Simulation summary

DFT-r2SCAN run on Zn2P2S6 (C2/m) finished: net magnetic moment μ = 0.00 μB per atom